First-principles data

Crystal; Symmetry; Method; Remark; Volume per atom [Å³/atom]
MgAg₂In; Fm3̄m, no. 225; PET-OMat-S (machine-learned potential); -; 19.2
ScCuSe₂; C2/m, no. 12; PBEsol; -; 19.9
SrZnGa; P6₃/mmc, no. 194; PBEsol; doubtful: it relaxed to a cell whose proportions differ from the given one's by over 8%; 24.0
Ca2Sc3InO8; Cm; HSE06; -; 12.0